Simulation summary

HSE06 on r²SCAN geometries run on low-density a-InGaZnO4 model with ρ = 5.24 g·cm⁻³, O atom (bonded to 1 In, 1 Ga and 1 Zn; 2.77 Å from the defect) at an O vacancy holding one H (charge +1; as H on metal; the missing O was bonded to 2 Ga and 2 Zn; nearest metals Ga at 1.8 Å, Ga at 1.9 Å, Zn at 2.6 Å, Zn at 3.3 Å and Zn at 3.6 Å) (remark: such values missed their lab check; a learned potential made the glass) finished: ¹⁷O C_Q = 4.92 MHz